| Compound | Space group | System | Theory | Remark | Result |
|---|---|---|---|---|---|
| rock-salt NZr (001) surface | - | 20.4 Å film | DFT (PBE) | - | electronic DOS in a window of about ±0.2 eV centered on the Fermi energy 0.347 states/eV per atom |
| WMo2TaN4 | P-6m2 | - | optB88-vdW | - | electronic DOS in a window of about ±0.4 eV centered on the Fermi energy 0.341 states/eV per atom |
| orthorhombic Mo3Si8W (010) surface | No. 71 | 11.7 Å film | DFT (PBEsol) | - | work function Φ 4.5 eV |
| monoclinic Cr2MoO12Re | No. 6 | - | DFT (PBE) | doubtful: it includes the strain energy of another functional's geometry | alloy formation enthalpy from the P21/m parent compounds CrMoO6 and CrReO6 -2.386 meV per atom |
| tetragonal GeHf4O16Si2Sn | No. 115 | - | DFT (PBE) | - | me* 0.70 m_0 |
| Cd4S3O | P-43m | - | PBE+D3(BJ) | - | polycrystalline P-wave velocity 4.008 km/s; S-wave velocity of the polycrystalline material 1.523 km/s; elastic Debye temperature θD 181.3 K |
| monoclinic AlGaIn2N4 | No. 8 | - | PET-OMAD-S (machine-learned potential) | - | atomic volume 13 A^3/atom |
| alpha-cristobalite-like CO2 (100) surface | - | 8.0 Å film | PBE0@PBE | - | IP 9.8 eV |
| rhombohedral CdHgTe2 (11-20) surface | No. 160 | 6.9 Å film | LAK | - | IP 5.2 eV |
| trigonal AlCNbTi | No. 164 | neutral Al interstitial, 32-atom cell | DFT-LDA | - | electronic DOS in a window of about ±0.4 eV centered on the Fermi energy 0.373 states/eV per atom |
| GaSnTe2 | P4/mmm | (110) surface, 15.2 Å film | rev-vdW-DF2 | - | electronic DOS in a window of about ±0.2 eV centered on the Fermi energy 0.506 states/eV per atom |
| CoAuAl3 | P3m1 | - | DFT (PBE) | - | electronic DOS in a window of about ±0.2 eV centered on the Fermi energy 0.230 states/eV per atom |
| GaSn | - | (100) film, about 11 Å thick, with Si for the outermost Sn | PW91 | - | electronic DOS in a window of about ±0.2 eV centered on the Fermi energy 0.490 states/eV per atom |
| tetragonal BaFGaO2 | No. 123 | - | SevenNet-l3i5 (machine-learned potential) | - | compression modulus 120 GPa |
| Nb2O5 | - | isolated sheet | r2SCAN meta-GGA | - | computed largest eigenvalue gap in the neighborhood of the Fermi level 3.344 eV; computed gap between the highest occupied and lowest unoccupied levels 3.344 eV |
| trigonal AlAs3Ga2 | No. 156 | - | HSE06@PBE | - | computed Eg 1.5 eV |